DFT results

| formula | symmetry | system | method | remark | result |
|---|---|---|---|---|---|
| MnSr2O3Cl | #129 | - | r2SCAN+U | - | ΔH_f -2.74 eV per atom |
| alpha-Al2O3 | R-3c | Hf on Al's site next to Hf on Al's site | DFT-HSE06 | some electrons of Hf_Al–Hf_Al(-3) may be the host's own; some electrons of Hf_Al(-2) may be the host's own | association energy for (Hf_Al-Hf_Al)′′′ formed from Hf_Al′′ + Hf_Al′ (energy cost of separating the pair) 1.95 eV |
| C3H2AgN3O2 | #14 | - | r2SCAN+rVV10 | - | overall nucleus-to-nucleus thickness of the 2D sheet 10.28 Å; stacking period per layer in the parent crystal 11.66 Å; minimum interlayer atom–atom distance 2.00 Å |
| NaCl-type RbH | - | interstitial Li | r2SCAN+rVV10 with HSE06 band edges | - | donor level (+1/0) above E_v 3.77 eV; donor level (+1/0) below E_c 0.13 eV |